Calculated properties

AgCuNiSn (space group No. 6), 2 + 2 superlattice by GGA-PBEsol -> E_form 0.00 eV atom⁻¹
WSe2 (tungsten(IV) selenide), 2D sheet by r²SCAN (remark: doubtful: it includes the strain energy of another functional's geometry) -> E_form -0.61 eV atom⁻¹
BaCaNbO6Zr (space group No. 38), 2 + 2 superlattice by LAK (remark: doubtful: it includes the strain energy of another functional's geometry) -> E_form -3.33 eV atom⁻¹
B6Fe4NiPt (space group No. 38), 1 + 1 superlattice by MACE-MPA-0 (machine-learned potential) (remark: doubtful: it relaxed to a cell whose proportions differ from the given one's by over 8%) -> E_form -0.21 eV atom⁻¹
ordered Cs0.5K0.5AlF4 (space group No. 115), 2 + 2 superlattice by rSCAN (remark: doubtful: it includes the strain energy of another functional's geometry) -> E_form -3.54 eV atom⁻¹
C2Hf2O2SnTi (space group No. 6), 1 + 1 superlattice by r²SCAN -> E_form -1.46 eV atom⁻¹
N2WZr (space group No. 187) by revTPSS (remark: doubtful: it includes the strain energy of another functional's geometry) -> E_form -0.95 eV atom⁻¹
PtSe2 (platinum(IV) selenide), 2D sheet by DFT-LDA -> E_form -0.33 eV atom⁻¹
Ba3PBi (space group P63/mmc) by PBE+D4 -> E_form -0.86 eV atom⁻¹
Ta2MoWN4 (space group P-6m2), 2 + 2 superlattice by PET-OMat-S (machine-learned potential) -> E_form -0.73 eV atom⁻¹
ordered Ta0.5Nb0.5WCN (space group No. 6), 2 + 2 superlattice by r²SCAN -> E_form -0.76 eV atom⁻¹
B2Ir3Lu (space group No. 191) by GGA-PBEsol -> E_form -0.69 eV atom⁻¹
Co2Fe2NiPt (space group No. 99), 2 + 2 superlattice by MACE-MPA-0 (machine-learned potential) -> E_form -0.03 eV atom⁻¹
ordered Ga0.75Al0.25P0.5Sb0.25As0.25 (space group No. 8), 1 + 1 superlattice by GGA-PBE -> E_form -0.32 eV atom⁻¹
BaNi2P2 (space group No. 139) by r²SCAN (remark: doubtful: it includes the strain energy of another functional's geometry) -> E_form -0.87 eV atom⁻¹
InGaSb2 (space group C222) by AM05 (remark: doubtful: it includes the strain energy of another functional's geometry) -> E_form 0.01 eV atom⁻¹
CuMn2NiSb2 (space group No. 115) by SCAN (remark: doubtful: it includes the strain energy of another functional's geometry) -> E_form -0.28 eV atom⁻¹
A15 trivanadium silicide by DFT-LDA (remark: doubtful: it includes the strain energy of another functional's geometry) -> E_form -0.52 eV atom⁻¹ [measured: formation enthalpy -150.7 kJ/mol (cubic)]
LaThZn4 (space group No. 51), 2 + 2 superlattice by r2SCAN+SOC (remark: doubtful: it includes the strain energy of another functional's geometry) -> E_form -0.34 eV atom⁻¹
Bi2Cu2InPd2Sn (space group No. 156), 1 + 1 superlattice by PET-MAD-S 1.6 (machine-learned potential) -> E_form -0.17 eV atom⁻¹
Co2Ni2PdPt (space group No. 156), 2 + 2 superlattice by GGA-PBEsol -> E_form 0.05 eV atom⁻¹
MoSSe, sheet by SevenNet-l3i5+D3(BJ) (machine-learned potential) -> E_form -0.74 eV atom⁻¹
LaPd2Ge2 (space group I4/mmm) by GGA-PBE -> E_form -0.85 eV atom⁻¹
AgAl2Cu3Ni2 (space group No. 25) by SevenNet-l3i5 (machine-learned potential) -> E_form -0.21 eV atom⁻¹
CMo2NRuTi (space group No. 25), 2 + 2 superlattice by rev-vdW-DF2 (remark: doubtful: it includes the strain energy of another functional's geometry) -> E_form -0.40 eV atom⁻¹
Mg3SSe5Zn3 (space group No. 8), 1 + 1 superlattice by r²SCAN -> E_form -1.15 eV atom⁻¹
InO3Sc (space group No. 194) by SevenNet-l3i5+D3(BJ) (machine-learned potential) -> E_form -2.56 eV atom⁻¹
MoSeTe, 2D sheet by SevenNet-l3i5+D3(BJ) (machine-learned potential) -> E_form -0.35 eV atom⁻¹
InOSeY (space group No. 25) by GGA-PBE -> E_form -1.61 eV atom⁻¹
HfO4W (space group No. 65) by r²SCAN (remark: doubtful: it includes the strain energy of another functional's geometry) -> E_form -2.74 eV atom⁻¹
ordered CsVI1.5Br1.5 (space group No. 164), 2 + 2 superlattice by PET-OMat-S+D3(BJ) (machine-learned potential) (remark: not the ground state) -> E_form -1.32 eV atom⁻¹
CrN2W (space group No. 51) by PET-OMat-S (machine-learned potential) -> E_form -0.38 eV atom⁻¹